| Crystal | Symmetry | System | Theory | Result |
|---|---|---|---|---|
| Y5PdIn4 | P4/mmm, tetragonal | (1 0 1)-oriented surface, 13.8 Å slab | optB88-vdW | work function 3.8 eV |
| NaBeP | P4/nmm, tetragonal | - | PET-OMat-S (machine-learned potential) | volume 16 Å³ per atom |